When the wet-etch step in which HF in water breaks the Ge-Sn bond of the GeSn cluster model GeF3-SnH3 (3 further explicit waters, etchant at 1 mol/L, associative path) is calculated with ωB97M-V/SMD//B3LYP-D4 (remark: this method missed its lab check), the electronic energy of the fourth transition state (hydrogen transfer) relative to the isolated reactants is 126.3 kJ mol⁻¹, the electronic energy of the fourth intermediate relative to the separated reactants (with the bond broken and a new group on the center) is 119.3 kJ/mol, the electronic energy of the fifth transition state relative to the separated reactants (H transfer) is 122.0 kJ/mol and the electronic energy of the product complex relative to the isolated reactants is -35.8 kJ mol⁻¹.
We ran ωB97M-V/SMD//B3LYP-D4 on Si–N bond cleavage in Si(NHSiH3)2(NH2)-NHSiH3 (silicon nitride cluster model) via acid hydrolysis with aqueous H3O⁺ (3 further explicit waters, etchant at 1 mol/L, associative path) (remark: this method missed its lab check) and found that its ΔEel(separated reactants → TS4, Si–N scission) is -95.4 kJ mol⁻¹ and its electronic energy of the product complex relative to the isolated reactants is -144.9 kJ mol⁻¹.
When Si–Si bond cleavage by water in the presence of aqueous ethylenediamine in the Si model cluster Si(OH)3-SiH3 (3 further explicit waters, etchant at 1 mol/L, associative path) is calculated with ωB97M-V/SMD//B3LYP-D4 (remark: this method missed its lab check), the electronic energy of the fourth transition state (hydrogen transfer) relative to the isolated reactants is -41.4 kJ mol⁻¹ and the electronic energy of the product complex relative to the isolated reactants is -162.5 kJ mol⁻¹.
We ran ωB97M-V/SMD//B3LYP-D4 on the aqueous cleavage of the Si-O bond of SiF3-OB(OH)2 (a cluster model of borosilicate glass) by HF2⁻ (3 further explicit waters, etchant at 1 mol/L, associative path) (remark: this method missed its lab check) and found that its electronic energy of the fourth transition state relative to the separated reactants (Si-O breaks and H transfer) is -84.2 kJ/mol and its electronic energy of the product complex relative to the isolated reactants is -143.3 kJ mol⁻¹.
When the aqueous cleavage of the Si-O bond of Si(OSiH3)2(OH)-OSiH3 (a cluster model of SiO2) by HF with HCl (3 further explicit waters, etchant at 1 mol/L, its parts already together, associative path) is calculated with ωB97M-V/SMD//B3LYP-D4 (remark: this method missed its lab check), the ΔEel(separated reactants → TS4, Si–O scission) is -38.8 kJ mol⁻¹ and the electronic energy of the product complex relative to the isolated reactants is -68.1 kJ mol⁻¹.
We ran ωB97M-V/SMD//B3LYP-D4 on Hf-O bond scission by aqueous HF2⁻ in Hf(OH)3-OSi(OH)3 (a model cluster for Hf silicate) (3 further explicit waters, etchant at 1 mol/L, a path on which the metal first binds the new group) (remark: this method missed its lab check; no saddle was found, so a constrained structure stands in for it; includes the metal's uptake of water; the metal may hold too few waters; forms with a further bridge, which can be much lower, were left out) and found that its ΔEel(separated reactants → TS4, Hf–O scission) is -151.4 kJ mol⁻¹.
When H3PO4-assisted hydrolysis of the Si–N bond in the silicon nitride cluster model Si(NH2)2(OH)-NHSiH3 in aqueous solution (3 further explicit waters, etchant at 1 mol/L, associative path) is calculated with ωB97M-V/SMD//B3LYP-D4 (remark: this method missed its lab check), the electronic energy of the fourth transition state (hydrogen transfer) relative to the isolated reactants is -110.4 kJ mol⁻¹, the ΔEel for separated reactants → Int4 (adduct) is -131.9 kJ mol⁻¹, the electronic energy ΔE of transition state 5 (Si–O scission) with respect to the free reactants is -103.0 kJ mol⁻¹, the electronic energy of INT5 (adduct) relative to the isolated reactants is -139.3 kJ mol⁻¹, the electronic energy of the sixth transition state relative to the separated reactants (H transfer) is -94.8 kJ/mol and the electronic energy of the sixth intermediate relative to the separated reactants (adduct) is -108.9 kJ/mol.
When the aqueous cleavage of the Si-O bond of SiF3-OSiH3 (a cluster model of SiO2) by NH2O⁻ (3 further explicit waters, etchant at 1 mol/L, associative path) is calculated with ωB97M-V/SMD//B3LYP-D4 (remark: this method missed its lab check), the electronic energy of the fourth transition state relative to the separated reactants (Si-O forms) is -122.7 kJ/mol, the ΔEel for separated reactants → Int4 (adduct) is -158.8 kJ mol⁻¹, the electronic energy of the fifth transition state relative to the separated reactants (Si-O breaks and H transfer) is -93.3 kJ/mol and the electronic energy of the product complex relative to the isolated reactants is -140.2 kJ mol⁻¹.
When the aqueous-phase germanium–silicon bond oxidation of GeH2(SiH3)-SiH3 (a model cluster for SiGe) with H2O2 as the oxidant and F⁻ present (3 further explicit waters, etchant at 1 mol/L, its parts already together, multistep oxidation) is calculated with ωB97M-V/SMD//B3LYP-D4 (remark: this method missed its lab check), the electronic energy of the fourth transition state relative to the separated reactants (Ge-O forms, O-O breaks and H transfer) is 58.1 kJ/mol and the electronic energy of the product complex relative to the isolated reactants is -444.8 kJ mol⁻¹.
We ran ωB97M-V/SMD//B3LYP-D4 on H3PO4-assisted hydrolysis of the Si–N bond in the silicon nitride cluster model Si(NHSiH3)2F-NHSiH3 in aqueous solution (3 further explicit waters, etchant at 1 mol/L, associative path) (remark: this method missed its lab check) and found that its electronic energy of the fourth transition state relative to the separated reactants (Si-O forms) is -52.8 kJ/mol, its ΔEel for separated reactants → Int4 (adduct) is -87.6 kJ mol⁻¹, its electronic energy of the fifth transition state relative to the separated reactants (H transfer) is -76.8 kJ/mol, its electronic energy of INT5 (adduct) relative to the isolated reactants is -98.5 kJ mol⁻¹, its electronic energy of the sixth transition state relative to the separated reactants (Si-O breaks and H transfer) is -48.4 kJ/mol and its electronic energy of the sixth intermediate relative to the separated reactants (adduct) is -71.6 kJ/mol.
We ran ωB97M-V/SMD//B3LYP-D4 on rupture of the Si–O bond of SiF3-OSiH3 (a molecular model of SiO2) by F⁻-assisted water attack in aqueous medium (3 further explicit waters, etchant at 1 mol/L, associative path) (remark: this method missed its lab check) and found that its electronic energy of the fourth transition state relative to the separated reactants (Si-F breaks and H transfer) is -51.4 kJ/mol, its ΔEel for separated reactants → Int4 (adduct) is -83.9 kJ mol⁻¹, its electronic energy of the fifth transition state relative to the separated reactants (3 H transfers) is -36.9 kJ/mol, its electronic energy of INT5 (adduct) relative to the isolated reactants is -41.0 kJ mol⁻¹, its electronic energy of the sixth transition state relative to the separated reactants (Si-O breaks) is -35.3 kJ/mol and its electronic energy of the product complex relative to the isolated reactants is -73.9 kJ mol⁻¹.
We ran ωB97M-V/SMD//B3LYP-D4 on the aqueous-phase reaction of HF2⁻ with SiH2(SiH3)-SiH3 (Si cluster model) that breaks the Si-Si bond (3 further explicit waters, etchant at 1 mol/L, associative path) (remark: this method missed its lab check) and found that its electronic energy of the fourth transition state relative to the separated reactants (2 H transfers) is 48.2 kJ/mol and its electronic energy of the product complex relative to the isolated reactants is -119.2 kJ mol⁻¹.
We ran ωB97M-V/SMD//B3LYP-D4 on the reaction of the silicon oxynitride model cluster SiF3-OSi(NH2)3 with aqueous OH⁻ to break the Si–O bond (3 further explicit waters, etchant at 1 mol/L, associative path) (remark: this method missed its lab check) and found that its electronic energy of the fourth transition state (hydrogen transfer) relative to the isolated reactants is -118.4 kJ mol⁻¹, its ΔEel for separated reactants → Int4 (adduct) is -138.9 kJ mol⁻¹, its electronic energy ΔE of transition state 5 (Si–O scission) with respect to the free reactants is -103.3 kJ mol⁻¹ and its electronic energy of the product complex relative to the isolated reactants is -152.8 kJ mol⁻¹.
When the aqueous cleavage of the Si-O bond of SiF3-OSiH3 (a cluster model of SiO2) by HO2⁻ (keeping its O-O bond) (3 further explicit waters, etchant at 1 mol/L, associative path) is calculated with ωB97M-V/SMD//B3LYP-D4 (remark: this method missed its lab check), the electronic energy of the fourth transition state relative to the separated reactants (3 H transfers) is -83.7 kJ/mol, the ΔEel for separated reactants → Int4 (adduct) is -102.6 kJ mol⁻¹, the electronic energy ΔE of transition state 5 (Si–O scission) with respect to the free reactants is -96.3 kJ mol⁻¹ and the electronic energy of the product complex relative to the isolated reactants is -117.2 kJ mol⁻¹.
When the aqueous-phase oxidation of GeF3-SnH3 (a model cluster for GeSn) with H2O2 at the Ge-Sn bond (3 further explicit waters, etchant at 1 mol/L, multistep oxidation) is calculated with ωB97M-V/SMD//B3LYP-D4 (remark: this method missed its lab check), the electronic energy of the fourth transition state relative to the separated reactants (Sn-O forms and Sn-O breaks) is -4.7 kJ/mol, the electronic energy of the fourth intermediate relative to the separated reactants (with the bond broken and nothing in its place) is -20.3 kJ/mol, the electronic energy of the fifth transition state relative to the separated reactants (Ge-O forms and O-O breaks) is 50.2 kJ/mol and the electronic energy of the product complex relative to the isolated reactants is -427.9 kJ mol⁻¹.
We ran ωB97M-V/SMD//B3LYP-D4 on Si–N bond cleavage in Si(NH2)3-NHSiF3 (silicon nitride cluster model) via acid hydrolysis with aqueous H3O⁺ (3 further explicit waters, etchant at 1 mol/L, associative path) (remark: this method missed its lab check) and found that its electronic energy of the fourth transition state relative to the separated reactants (3 H transfers) is -109.0 kJ/mol, its ΔEel for separated reactants → Int4 (adduct) is -203.1 kJ mol⁻¹, its electronic energy of the fifth transition state relative to the separated reactants (Si-N breaks and H transfer) is -92.6 kJ/mol and its electronic energy of the product complex relative to the isolated reactants is -195.5 kJ mol⁻¹.